* ScF3(100) (6-fold coordinated site), ligand transfer F* + SiCl4 → Cl* + SiFCl3, which hands Cl to a top Sc atom (originally bonded to 6 F), surface area of 1.62 nm² per cell: transition-state theory on RPBE//r2SCAN+rVV10 (remark: r2SCAN+rVV10 missed its lab check on barriers; this method's largest rise lies between other states) log10(rate/s⁻¹) per free site, from the gas at 1 Torr and 150 °C -9.4, log10(rate/s⁻¹) per free site, from the gas at 1 Torr and 250 °C -7.5, log10(rate/s⁻¹) per free site, from the gas at 1 Torr and 350 °C -6.2
* (111) surface of germanium with one F atop every top-layer Ge atom, etch step (*Ge)3GeF + HCl(g) → (*Ge)2GeClF + *GeH (HCl breaking the Ge-Ge back bond), surface area of 1.25 nm² per cell: r2SCAN+rVV10 d(Ge–Cl) of the new bond in the product 2.13 Å, d(Ge–H) of the new bond in the product 1.54 Å
* perovskite BaTiO3 with 1 K for Ba and 1 Ta for Ti in 8 formula units, one quasi-random cell, stress-free: DFT (PBEsol) (remark: not checked against measurements) energy of formation from the perovskites, 0.875 BaTiO3 + 0.125 KTaO3 23.5 meV per formula unit
* third transition state in the aqueous cleavage of the Hf-O bond of Hf(OSiH3)2(OH)-OSiH3 (a cluster model of a silicate of Hf) by HF2⁻, 3 further explicit waters, etchant at 1 mol/L, a path on which the metal first binds the new group; at this point: H transfer: B3LYP-D4/C-PCM r(Hf–O_leaving) 2.208 Å, imaginary frequency magnitude 533 cm⁻¹
* θ-Al2O3 [C2/m], Hf on Al's site next to interstitial H, in its lowest form at each charge: HSE06 hybrid DFT (remark: the pair may not be bound; not checked against measurements) trace of the relaxation volume tensor for q = +2, EF at the VBM 14.7 Å3, Ω_rel for q = +2 with EF at the conduction-band minimum 29.2 Å3, dE_f/dε_∥ ((001) biaxial strain, tension positive, charge state +2, EF = E_VBM) -289 meV/%, ∂E_form/∂ε for [100] uniaxial loading with free lateral relaxation, tensile strain positive, charge +2, Fermi energy at the VBM -74 meV/%
* a-GaZnO (Ga:Zn = 1:1), O atom (bonded to 1 Ga and 2 Zn; 3.96 Å from the defect) at an O vacancy holding one H (charge +1; as H on metal; the missing O was bonded to 2 Ga and 1 Zn; nearest metals Ga at 1.8 Å, Ga at 2.7 Å, Zn at 3.0 Å, Zn at 3.5 Å and Ga at 3.6 Å): r2SCAN meta-GGA (remark: such values missed their lab check; a learned potential made the glass) ¹⁷O quadrupole coupling constant (C_Q) 5.38 MHz, ηQ 0.45
* hexagonal wurtzite Al0.67Sc0.33N(0001) slab between the Ti-terminated (111) surfaces of two TiN electrodes shorted together, 8 cation planes thick, ordered alloy with zigzag chains of the rarer cation, rock-salt TiN strained to fit the film, abrupt single-domain model, polarized from bottom to top, with one added H atom in the bottom electrode, one per 55 Å², neutral cell, planes counted from the interface that the polarization points away from: r2SCAN+rVV10 (remark: not checked against measurements; the electrode is strained by up to 5.6%) layer-projected DOS at the Fermi energy, cation layer 7 0.0067 per eV per cation, layer-projected DOS at the Fermi energy, cation layer 8 0.023 per eV per cation
* cubic Y2O3 [Ia-3], Zr on Y's site next to a vacancy of O, charge 0, spin 1/2, on the Y site with 6 O at a mean 2.28 Å, about C1 symmetry, nucleus: O with 1 Zr at 2.09 Å and 3 Y at 2.28 to 2.34 Å, 2.09 Å from the atom with the most spin: HSE06 hybrid DFT ¹⁷O A_iso -2.92 MHz, ¹⁷O dipolar hyperfine coupling T (A∥ = a_iso + 2T) -3.97 MHz, quadrupolar coupling constant χ of oxygen-17 -0.73 MHz, quadrupolar asymmetry parameter ηQ 0.58, local spin population from Voronoi analysis 0.047 electrons, spin-up minus spin-down p occupation in the atom's PAW sphere 0.013 electrons